Calculated properties

compound & case & method & remark & a$_{iso}$ for calcium-43 [MHz] & anisotropic ⁴³Ca hyperfine constant b (A∥ = a + 2b) [MHz] \\
\hline
AlN & complex formed by Ca incorporated on the Al sublattice and Mg incorporated on the Al sublattice (Ca$_{\mathrm{Al}}$–Mg$_{\mathrm{Al}}$), charge +1, spin 3/2, about Cs symmetry, nucleus: Ca with 5 N at 2.20 to 2.75 Å, part of the defect, 2.2 Å from the atom with the most spin & PBEsol on HSE06 geometries & a state with opposed spins is lower; the ground state is unsure; the isotropic part lacks core polarization & 3.26 & 2.48 \\
β-Ga$_2$O$_3$ & complex formed by Ca incorporated on the Ga sublattice and Zn incorporated on the Ga sublattice (Ca$_{\mathrm{Ga}}$–Zn$_{\mathrm{Ga}}$), charge -1, spin 1/2, on the Ga site with 4 O at a mean 1.84 Å and the Ga site with 6 O at a mean 2.00 Å, about C1 symmetry, nucleus: Ca with 6 O at 2.18 to 2.32 Å, part of the defect, 2.24 Å from the atom with the most spin & HSE06 & the isotropic part lacks core polarization & 2.98 & -0.18 \\